We ran revPBE on BaSnHfZrO6 (space group Fmm2) (remark: doubtful) and found that its orientationally averaged effective hole mass (harmonic average) is 2.264 m_e. We ran DFT-PBEsol on a C atom occupying a N lattice site (C_N) in hexagonal InN (1 in 18) (remark: doubtful) and found that its net spin magnetization integrated over the cell is 0.064 Bohr magnetons and its largest local spin magnetic moment μ_spin is 0.014 Bohr magnetons.